Computed values

| Crystal | Space group | System | Theory | Remark | Axial ⁹³Nb hyperfine coupling b (A∥ = a + 2b) [MHz] |
|---|---|---|---|---|---|
| quartz (silica) | #154 | Nb incorporated on the Si sublattice, charge 0, spin 1/2, about C2 symmetry, nucleus: Nb with 4 O at 1.89 to 1.90 Å, part of the defect and with the most spin | HSE06 | transition-metal guests' couplings missed their lab check; the orbital term is left out, and may be large | 77.3 |
| diamond cubic Si | Fd-3m | Nb on Si's site, charge -1, spin 1, about Td symmetry, nucleus: Nb with 4 Si at 2.50 Å, part of the defect and with the most spin | DD-PBE0 on HSE06 geometries | transition-metal guests' couplings missed their lab check; the orbital term is left out, and may be large | 0.00 |